Simulation summary

## intermetallic Mg13Ag2 (P-1, #2), Cd on the Ag site (Cd_{Ag}), 1 in 6
DFT-LDA results
density of states within about 0.4 eV of the Fermi level: 0.362 states/eV per atom

## intermetallic Ti2Nb5Mo (I4/mmm, #139), Ta on the Nb site (Ta_{Nb}) (8-fold site), 20% Ta
DFT (PBEsol) results
density of states within about 0.4 eV of the Fermi level: 1.472 states/eV per atom